LaPt5As [P4/mmm] by OFR2 → formation energy -0.6 eV atom⁻¹
Ta<sub>3</sub>O<sub>8</sub> [Pmma, orthorhombic], -0.75% uniaxial deformation along [010] by HSEsol → calculated bandgap energy 0.0 eV
PdNiAu<sub>6</sub> [I4/mmm, tetragonal], -2% biaxial strain parallel to (001) by r²SCAN → near-Fermi-level density of states (DOS, window half-width ≈ 0.2 eV) 0.486 states/eV per atom, energy relative to the unstrained structure 2.384 meV/atom, mean in-plane stress (negative in compression) -1.154 GPa
LuScTe<sub>2</sub> [P-3m1, trigonal] by PET-OMat-S (machine-learned potential) → incompressibility 63 GPa
PoPBr [P3m1] by LDA (VWN) → direction-averaged hole mass m<sub>h</sub> (harmonic mean) 0.144 m0
YGe2TaO8 [I-4m2], +4.5% uniaxial strain along [001] by HSE03 → calculated bandgap energy 4.6 eV
YTiAu6 [P1], P1 order with 50% unlike pairs by PET-OMat-S (machine-learned potential) → formation energy -0.5 eV atom⁻¹
KInSe2 [I-42d] by vdW-DF3-opt1 (remark: doubtful: it relaxed to a cell whose proportions differ from the given one's by over 8%) → CBM effective mass 0.24 m0
Mo<sub>2</sub>W<sub>3</sub>Ni [Amm2, orthorhombic], at 8 GPa by HSE → near-Fermi-level density of states (DOS, window half-width ≈ 0.2 eV) 0.689 states/eV per atom
NbPt<sub>2</sub>Se<sub>5</sub>Te [P3m1, trigonal] by HSE → calculated bandgap energy 0.0 eV
YSc<sub>2</sub>Pd<sub>3</sub> [P4/mmm, tetragonal], -1.6% biaxial strain parallel to (001) by GGA-PBEsol (remark: doubtful) → energy relative to the unstrained structure 6.028 meV/atom
Nb5WC3N3 [P3m1], -2.25% biaxial strain in the (10-10) plane, other dimensions held by BEEF-vdW → near-Fermi-level density of states (DOS, window half-width ≈ 0.4 eV) 0.368 states/eV per atom
Al3AsSb2 [Cm] by r²SCAN → cell volume per atom 22 Å^3/atom
CaZnGe<sub>2</sub>O<sub>6</sub> [R-3, rhombohedral] by HSE → elastic-constant Debye temperature T<sub>D</sub> 524.2 K
Pb<sub>2</sub>ScBiO<sub>6</sub> [R-3, rhombohedral] by SevenNet-l3i5+D3(BJ) (machine-learned potential) → cell volume per atom 14 Å^3/atom
NaGaS2 [I-42d] by HSE → calculated direct gap E<sub>g</sub>,dir 3.843 eV, direction-averaged hole mass m<sub>h</sub> (harmonic mean) 0.675 m0